Q: What does PBEsol+SOC give for a (1 1 0) slab of strontium lanthanum cobalt hydride SrLaCoH6 (space group No. 216) (7.7 Å slab)?
A: The surface energy is 0.9 J m-2.

Q: What does HSE06 give for a (1 0 0) slab of Sr-Pt-In compound Sr2Pt2In (space group No. 15) (5.0 Å slab)?
A: The workfunction is 2.6 eV.

Q: What does LDA give for a (11-20) slab of ordered In0.5Ga0.5F3 (space group No. 148) (10.3 Å slab)?
A: The electron affinity χ is 6.9 eV.

Task: estimate the r2SCAN result for the indium gold bismuth antimonide In4Au8BiSb3 (space group No. 42).
Answer: average distance between Sb and its 6 nearest neighbours 2.868 Å

Task: estimate the PET-OMAD-S (machine-learned potential) result for a neutral aluminum vacancy in Nb-Mo-Ir-Al compound Nb2Mo4IrAl (space group No. 6) (relative to the pure elements, supercell of 32 atoms).
Answer: energy of formation 3.9 eV

Q: What does r2SCAN+D3(BJ)-ATM give for the Ti-Mo-Pt-Al compound TiMo5PtAl (space group No. 25) (remark: doubtful: the average over energy may be far from the value at the Fermi level itself, and can even change the other way)?
A: The near-Fermi-level density of states (DOS, window half-width ≈ 0.4 eV) is 0.905 states/eV per atom.

Q: What does PET-OMat-S (machine-learned potential) give for Ge3C2 (space group No. 44)?
A: The formation enthalpy is 0.5 eV atom⁻¹.

Task: estimate the r2SCAN result for the (010) surface of K2TlBr3 (space group Immm) (16.3 Å film).
Answer: electron affinity χ 1.6 eV

Q: What does PBEsol give for a (11-20) slab of Sr-Ir-Cu-Ga compound SrIr2CuGa4 (space group No. 166) (10.6 Å slab)?
A: The surface energy is 1.1 J m-2.

Q: What does HSE12 give for a (10-10) slab of Li-Sr-Bi compound Li4SrBi2 (space group No. 166) (6.9 Å slab)?
A: The workfunction is 3.2 eV.

Q: What does r2SCAN give for neutral interstitial calcium in Ca-In-Ga compound Ca5InGa2 (space group No. 69) (32-atom simulation cell)?
A: The largest displacement of a host atom is 0.564 Å.

Q: What does LDA give for a (1 0 0) slab of rubidium silver oxide RbAgO2 (space group No. 63) (4.6 Å slab)?
A: The electron affinity χ is 2.6 eV.

Q: What does r2SCAN+SOC give for a (1 1 0) slab of Zr-Rh-Au compound ZrRhAu (space group No. 107) (12.1 Å slab) (remark: doubtful: it includes the strain energy of another functional's geometry)?
A: The surface energy is 1.5 J m-2.

Q: What does PBEsol give for a neutral rubidium vacancy in rubidium iridium fluoride Rb2IrF6 (space group No. 225) (36-atom simulation cell) (remark: doubtful: the average over energy may be far from the value at the Fermi level itself, and can even change the other way)?
A: The near-Fermi-level density of states (DOS, window half-width ≈ 0.4 eV) is 0.529 states/eV per atom and the spin polarization P close to the Fermi level is -80.04 %.

Q: What does PBEsol give for beta-NiMn?
A: The near-Fermi-level density of states (DOS, window half-width ≈ 0.4 eV) is 0.805 states/eV per atom, the spin polarization P close to the Fermi level is -41.80 % and the largest local magnetic moment (spin contribution) is 3.422 μ_B.

Q: What does r2SCAN give for iron at the cobalt position in Cr-Mn-Co compound CrMn2Co (space group No. 225) (1/8 substitution) (remark: doubtful)?
A: The ΔE_sub is 0.8 eV.

Task: estimate the LDA result for the (100) surface of SrIrPdGa2 (space group P4/nmm) (8.7 Å film).
Answer: workfunction 3.7 eV

Task: estimate the LDA result for a sheet of ZrI2.
Answer: electron affinity χ 3.7 eV

Q: What does r2SCAN give for Sn2Ge2RuP4 (space group No. 1)?
A: The formation enthalpy is -0.2 eV atom⁻¹.

Q: What does MS0 give for a neutral iron-on-tin antisite in Zr-Ru-Fe-Sn compound ZrRuFeSn (space group No. 216) (32-atom simulation cell) (remark: doubtful: the moment doesn't fit the electron count, so bands are partly filled on this k-mesh)?
A: The net magnetic moment of the simulation cell (spin only) is 4.125 μ_B and the largest local magnetic moment (spin contribution) is 3.380 μ_B.

Q: What does r2SCAN+SOC give for tantalum at the yttrium position (next to 12 Cu, 1 Ga and 3 Y) in Y-Cu-Ga compound Y3Cu8Ga (space group No. 8) (1/9 substitution)?
A: The near-Fermi-level density of states (DOS, window half-width ≈ 0.4 eV) is 0.537 states/eV per atom.

Q: What does rMS-RPBEl give for the palladium thallium selenide Pd3Tl2Se2 (space group No. 166)?
A: The formation enthalpy is -0.3 eV atom⁻¹.

Task: estimate the PET-OMAD-S (machine-learned potential) result for ordered Ti2Mo0.5W0.5P2 (space group No. 83).
Answer: transverse elastic wave velocity in the polycrystal 3.732 km s⁻¹ and Debye temperature Θ_D from the average sound velocity 516.2 K

Task: estimate the HSE06 result for the potassium iron silver fluoride KFeAgF6 (space group No. 5).
Answer: total magnetic moment per atom 0.4 μ_B/atom

Q: What does SCAN+rVV10 give for a neutral beryllium vacancy (site 1 of 2) in beryllium cadmium zinc sulfide Be2Cd2Zn3S7 (space group No. 8) (relative to the pure elements, supercell of 42 atoms) (remark: doubtful: it includes the strain energy of another functional's geometry)?
A: The energy of formation is 4.8 eV.

Q: What does r2SCAN give for a neutral gallium vacancy (next to 1 In, 1 P and 2 Sb) in In3Ga3P4Sb2 (space group No. 1) (36-atom simulation cell)?
A: The near-Fermi-level density of states (DOS, window half-width ≈ 0.4 eV) is 0.252 states/eV per atom.

Task: estimate the PET-MAD-S 1.6 (machine-learned potential) result for Ta substituting for Sc in ScNi2Cu4 (space group I4/mmm) (1 in 4).
Answer: ΔE_sub 1.9 eV

Q: What does HSE03 give for the (010) surface of GaAlBAs3 (space group Imm2) (11.3 Å film)?
A: The theoretical band gap is 0.6 eV.

Q: What does r2SCAN-L give for a neutral hydrogen interstitial defect in barium iridium palladium oxide BaIrPdO6 (space group No. 149) (relative to the pure elements, supercell of 27 atoms) (remark: doubtful: it includes the strain energy of another functional's geometry)?
A: The energy of formation is -1.1 eV.

Task: estimate the r2SCAN result for Nb substituting for Zr in MgZrF6 (space group Fm-3m) (1 in 4) (remark: doubtful).
Answer: largest local magnetic moment (spin contribution) 0.612 μ_B

Q: What does PET-OMAD-S (machine-learned potential) give for a (1 1 0) slab of Ir-Cu compound Ir8Cu (space group No. 139) (5.7 Å slab)?
A: The surface energy is 3.0 J m-2.

Q: What does PBEsol give for a neutral aluminum-on-gallium antisite in ordered FeGa0.5Al0.5 (space group No. 225) (relative to the pure elements, supercell of 32 atoms)?
A: The energy of formation is -0.5 eV.